Simulation summary

Task: estimate the ωB97X-D3(BJ) result for gaseous Nb(O)H2⁺ (triplet, rearranged, cation of: dihydridooxoniobium) (remark: a ground state's spin is unsure).
Answer: charge on the Nb atom from Hirshfeld population analysis (HPA) 1.10 e, charge on the O atom from Hirshfeld population analysis (HPA) -0.27 e, Hirshfeld net atomic charge on each hydrogen 0.09 e, Hirshfeld ρs(Nb) 1.98, Hirshfeld ρs(O) -0.07 and Hirshfeld atomic spin population of each H 0.04

Task: estimate the ωB97X-D3(BJ) result for gaseous NbF5(CO) (name: carbonylpentafluoroniobium).
Answer: charge on the Nb atom from Hirshfeld population analysis (HPA) 1.05 e, minimum Hirshfeld atomic charge q(F) -0.25 e, highest net charge on an individual fluorine atom from Hirshfeld population analysis -0.20 e and total Hirshfeld charge of the carbon monoxide ligand 0.16 e

Task: estimate the ωB97X-D3(BJ) result for gaseous NbF3⁺ (doublet, cation of: niobium trifluoride).
Answer: charge on the Nb atom from Hirshfeld population analysis (HPA) 1.40 e, Hirshfeld net atomic charge on each fluorine -0.13 e, Hirshfeld ρs(Nb) 0.96 and Hirshfeld atomic spin population of each F 0.01

Q: What does ωB97X-D3(BJ) give for gaseous Nb(NtBu)(NEt2)⁻ (doublet, anion of: (tert-butylimido)(diethylamido)niobium) (remark: a ground state's spin is unsure)?
A: The charge on the Nb atom from Hirshfeld population analysis (HPA) is 0.00 e, the Hirshfeld charge on the NtBu ligand is -0.58 e, the Hirshfeld charge on the NEt2 ligand is -0.42 e, the Hirshfeld ρs(Nb) is 0.99, the Hirshfeld spin population on the NtBu ligand is -0.02 and the net Hirshfeld spin of the N(C2H5)2 fragment is 0.03.

Q: What does ωB97X-D3(BJ) give for gaseous NbFCl2⁺ (doublet, cation of: dichlorofluoroniobium)?
A: The charge on the Nb atom from Hirshfeld population analysis (HPA) is 1.08 e, the charge on the F atom from Hirshfeld population analysis (HPA) is -0.14 e, the Hirshfeld net atomic charge on each chlorine is 0.03 e, the Hirshfeld ρs(Nb) is 0.97, the Hirshfeld ρs(F) is 0.01 and the Hirshfeld atomic spin population of each Cl is 0.01.

Task: estimate the ωB97X-D3(BJ) result for gaseous NbBr3⁺ (doublet, cation of: niobium tribromide).
Answer: charge on the Nb atom from Hirshfeld population analysis (HPA) 0.78 e, Hirshfeld net atomic charge on each bromine 0.07 e, Hirshfeld ρs(Nb) 0.99 and Hirshfeld atomic spin population of each Br 0.00

Task: estimate the ωB97X-D3(BJ) result for gaseous Nb(NtBu)Cl3⁺ (doublet, cation of: (tert-butylimido)trichloroniobium).
Answer: charge on the Nb atom from Hirshfeld population analysis (HPA) 0.84 e, Hirshfeld charge on the NtBu ligand 0.29 e, minimum Hirshfeld atomic charge q(Cl) -0.05 e, highest net charge on an individual chlorine atom from Hirshfeld population analysis -0.02 e, Hirshfeld ρs(Nb) 0.09 and Hirshfeld spin population on the NtBu ligand 0.81

Q: What does ωB97X-D3(BJ) give for gaseous Nb(NH2)4 (name: tetraamidoniobium)?
A: The charge on the Nb atom from Hirshfeld population analysis (HPA) is 0.79 e, the Hirshfeld partial charge of each amido group is -0.20 e, the Hirshfeld ρs(Nb) is 0.83 and the ρ_spin(Hirshfeld) per NH₂ ligand is 0.04.

Q: What does ωB97X-D3(BJ) give for gaseous NbF4(NCO)⁻ (doublet, anion of: tetrafluoro(isocyanato)niobium)?
A: The charge on the Nb atom from Hirshfeld population analysis (HPA) is 0.86 e, the minimum Hirshfeld atomic charge q(F) is -0.38 e, the highest net charge on an individual fluorine atom from Hirshfeld population analysis is -0.30 e, the Hirshfeld charge on the isocyanato ligand is -0.55 e, the Hirshfeld ρs(Nb) is 0.80 and the lowest Hirshfeld spin population (Nα − Nβ) on one F atom is 0.00.

Task: estimate the ωB97X-D3(BJ) result for gaseous NbOBr (name: bromooxoniobium).
Answer: charge on the Nb atom from Hirshfeld population analysis (HPA) 0.66 e, charge on the O atom from Hirshfeld population analysis (HPA) -0.40 e, charge on the Br atom from Hirshfeld population analysis (HPA) -0.26 e, Hirshfeld ρs(Nb) 1.97, Hirshfeld ρs(O) -0.03 and Hirshfeld ρs(Br) 0.06

Task: estimate the ωB97X-D3(BJ) result for gaseous NbO⁻ (triplet, anion of: niobium monoxide).
Answer: charge on the Nb atom from Hirshfeld population analysis (HPA) -0.48 e, charge on the O atom from Hirshfeld population analysis (HPA) -0.52 e, Hirshfeld ρs(Nb) 2.04 and Hirshfeld ρs(O) -0.04

Q: What does ωB97X-D3(BJ) give for gaseous NbO(OMe)2⁺ (singlet, cation of: dimethoxooxoniobium)?
A: The charge on the Nb atom from Hirshfeld population analysis (HPA) is 1.32 e, the Hirshfeld atomic charge of the terminal O on the Nb centre is -0.31 e and the Hirshfeld fragment charge of each methoxido ligand is 0.00 e.